formula	case	theory	remark	result
gaseous TaCl4(O2CH)	name: tetrachloro(formato)tantalum	ωB97M-V//ωB97X-D3(BJ)	-	Cl 3p share of the orbital emptied by vertical ionization 92 %; O 2p share of the orbital emptied by vertical ionization 7 %; root-mean-square radius of the orbital emptied by vertical ionization 2.2 Å
gaseous InCl3(OMe2)	name: trichloro(dimethyl ether)indium	ωB97M-V//ωB97X-D3(BJ)	-	Cl 3p share of the orbital emptied by vertical ionization 99 %; root-mean-square radius of the orbital emptied by vertical ionization 1.9 Å
gaseous PCl2(OtBu)	name: (tert-butoxy)dichlorophosphine	ωB97M-V//ωB97X-D3(BJ)	-	Cl 3p share of the orbital emptied by vertical ionization 41 %; P 3p share of the orbital emptied by vertical ionization 28 %; P 3s share of the orbital emptied by vertical ionization 19 %; O 2p share of the orbital emptied by vertical ionization 5 %; root-mean-square radius of the orbital emptied by vertical ionization 1.9 Å
gaseous LaCl3	name: lanthanum trichloride	ωB97M-V//ωB97X-D3(BJ)	-	Cl 3p share of the orbital emptied by vertical ionization 96 %; root-mean-square radius of the orbital emptied by vertical ionization 2.7 Å
gaseous SbCl2(NCO)	name: dichloro(isocyanato)antimony	ωB97M-V//ωB97X-D3(BJ)	-	Cl 3p share of the orbital emptied by vertical ionization 50 %; Sb 5p share of the orbital emptied by vertical ionization 24 %; Sb 5s share of the orbital emptied by vertical ionization 19 %; root-mean-square radius of the orbital emptied by vertical ionization 2.1 Å
gaseous (SiCl3)2O	name: hexachlorodisiloxane	ωB97M-V//ωB97X-D3(BJ)	-	Cl 3p share of the orbital emptied by vertical ionization 100 %; root-mean-square radius of the orbital emptied by vertical ionization 3.0 Å
gaseous NCl3	name: nitrogen trichloride	ωB97M-V//ωB97X-D3(BJ)	-	Cl 3p share of the orbital emptied by vertical ionization 57 %; N 2p share of the orbital emptied by vertical ionization 34 %; N 2s share of the orbital emptied by vertical ionization 8 %; root-mean-square radius of the orbital emptied by vertical ionization 1.7 Å
gaseous AlCl3(NMe3)	name: trichloro(trimethylamine)aluminium	ωB97M-V//ωB97X-D3(BJ)	-	Cl 3p share of the orbital emptied by vertical ionization 99 %; root-mean-square radius of the orbital emptied by vertical ionization 2.3 Å
gaseous AlCl3(NCMe)	name: (acetonitrile)trichloroaluminium	ωB97M-V//ωB97X-D3(BJ)	-	Cl 3p share of the orbital emptied by vertical ionization 100 %; root-mean-square radius of the orbital emptied by vertical ionization 2.3 Å
gaseous AlHFCl	name: chlorofluorohydridoaluminium	ωB97M-V//ωB97X-D3(BJ)	-	Cl 3p share of the orbital emptied by vertical ionization 70 %; H 1s share of the orbital emptied by vertical ionization 21 %; root-mean-square radius of the orbital emptied by vertical ionization 1.8 Å
gaseous SCl3	name: sulfur trichloride	ωB97M-V//ωB97X-D3(BJ)	-	Cl 3p share of the orbital emptied by vertical ionization 56 %; S 3p share of the orbital emptied by vertical ionization 36 %; S 3s share of the orbital emptied by vertical ionization 5 %; root-mean-square radius of the orbital emptied by vertical ionization 2.0 Å
gaseous GeCl4(NH3)	name: amminetetrachlorogermanium	ωB97M-V//ωB97X-D3(BJ)	-	Cl 3p share of the orbital emptied by vertical ionization 99 %; root-mean-square radius of the orbital emptied by vertical ionization 1.8 Å
gaseous SiCl3	name: silicon trichloride	ωB97M-V//ωB97X-D3(BJ)	-	Cl 3p share of the orbital emptied by vertical ionization 38 %; Si 3p share of the orbital emptied by vertical ionization 31 %; Si 3s share of the orbital emptied by vertical ionization 26 %; share of the orbital emptied by vertical ionization that lies outside the free atoms' occupied shells 5 %; root-mean-square radius of the orbital emptied by vertical ionization 1.9 Å
gaseous ScCl3(NHMe2)	name: trichloro(dimethylamine)scandium	ωB97M-V//ωB97X-D3(BJ)	-	Cl 3p share of the orbital emptied by vertical ionization 100 %; root-mean-square radius of the orbital emptied by vertical ionization 2.5 Å
gaseous ScCl3(NH3)	name: amminetrichloroscandium	ωB97M-V//ωB97X-D3(BJ)	-	Cl 3p share of the orbital emptied by vertical ionization 100 %; root-mean-square radius of the orbital emptied by vertical ionization 2.5 Å
gaseous ClNO	name: nitrosyl chloride	ωB97M-V//ωB97X-D3(BJ)	-	Cl 3p share of the orbital emptied by vertical ionization 49 %; O 2p share of the orbital emptied by vertical ionization 27 %; N 2p share of the orbital emptied by vertical ionization 16 %; N 2s share of the orbital emptied by vertical ionization 7 %; root-mean-square radius of the orbital emptied by vertical ionization 1.6 Å
gaseous TiCl4(PMe3)	name: tetrachloro(trimethylphosphine)titanium	ωB97M-V//ωB97X-D3(BJ)	-	Cl 3p share of the orbital emptied by vertical ionization 38 %; P 3p share of the orbital emptied by vertical ionization 35 %; C 2p share of the orbital emptied by vertical ionization 7 %; Ti 3d share of the orbital emptied by vertical ionization 7 %; P 3s share of the orbital emptied by vertical ionization 6 %; H 1s share of the orbital emptied by vertical ionization 5 %
gaseous PtCl2(CO)	name: carbonyldichloroplatinum	ωB97M-V//ωB97X-D3(BJ)	-	Cl 3p share of the orbital emptied by vertical ionization 60 %; Pt 5d share of the orbital emptied by vertical ionization 39 %; root-mean-square radius of the orbital emptied by vertical ionization 2.0 Å
gaseous SnCl3(O2CH)	name: trichloro(formato)tin	ωB97M-V//ωB97X-D3(BJ)	-	Cl 3p share of the orbital emptied by vertical ionization 99 %; root-mean-square radius of the orbital emptied by vertical ionization 2.0 Å
gaseous GeCl2(SMe2)	name: dichloro(dimethyl sulfide)germanium	ωB97M-V//ωB97X-D3(BJ)	-	Cl 3p share of the orbital emptied by vertical ionization 32 %; Ge 4s share of the orbital emptied by vertical ionization 24 %; Ge 4p share of the orbital emptied by vertical ionization 22 %; S 3p share of the orbital emptied by vertical ionization 16 %; root-mean-square radius of the orbital emptied by vertical ionization 2.2 Å
gaseous SrCl2	name: strontium dichloride	ωB97M-V//ωB97X-D3(BJ)	-	Cl 3p share of the orbital emptied by vertical ionization 97 %; root-mean-square radius of the orbital emptied by vertical ionization 2.7 Å
gaseous AgCl(N2)	name: chloro(dinitrogen)silver	ωB97M-V//ωB97X-D3(BJ)	-	Cl 3p share of the orbital emptied by vertical ionization 91 %; Ag 4d share of the orbital emptied by vertical ionization 7 %; root-mean-square radius of the orbital emptied by vertical ionization 1.4 Å
gaseous CoCl2(PMe3)	name: dichloro(trimethylphosphine)cobalt	ωB97M-V//ωB97X-D3(BJ)	spin-contaminated	Cl 3p share of the orbital emptied by vertical ionization 32 %; P 3p share of the orbital emptied by vertical ionization 32 %; Co 3d share of the orbital emptied by vertical ionization 18 %; P 3s share of the orbital emptied by vertical ionization 7 %; H 1s share of the orbital emptied by vertical ionization 5 %; C 2p share of the orbital emptied by vertical ionization 4 %
gaseous GeCl4(PMe3)	name: tetrachloro(trimethylphosphine)germanium	ωB97M-V//ωB97X-D3(BJ)	-	Cl 3p share of the orbital emptied by vertical ionization 45 %; P 3p share of the orbital emptied by vertical ionization 32 %; C 2p share of the orbital emptied by vertical ionization 7 %; P 3s share of the orbital emptied by vertical ionization 6 %; H 1s share of the orbital emptied by vertical ionization 5 %; root-mean-square radius of the orbital emptied by vertical ionization 2.3 Å